Computed values

formula; case; theory; remark; threshold defect concentration (lowering the lattice thermal conductivity at 300 K by 10%) [cm⁻³]; threshold defect concentration (lowering the lattice thermal conductivity at 300 K by 50%) [cm⁻³]
3C-carborundum; iridium substitutional on silicon, defects of charge +1, ignoring scattering from mobile carriers; r2SCAN + T-matrix and Boltzmann transport; "this method missed its lab check on dopants that give free carriers; the defect's scattering is probably a little low"; 1.8e+18; 4.2e+19